Boltzmann equation in PET-OMat, on a structure that the potential relaxed and DFT didn't gives CrTaO4 (space group P2/m) (temperature: 300) (remark: without scattering by spins) a lattice thermal conductivity along b at 300 K by the Boltzmann equation in a learned potential of 33.01 W/(m K) and a lattice thermal conductivity along c at 300 K by the Boltzmann equation in a learned potential of 8.77 W/(m K).